Calculated properties

Task: estimate the HSE06 hybrid DFT result for one extra H2O molecule (intact or dissociated into two OH groups) in amorphous In-Ga-Zn-O (In:Ga:Zn = 1:1:4) (electron chemical potential at the conduction band bottom, against H2O vapour) (remark: a learned potential made the glass; not checked against measurements, and a related check on crystals missed; without dispersion).
Answer: formation-energy standard deviation over sites beside voids, charge 0, non-dissociated molecule 0.41 eV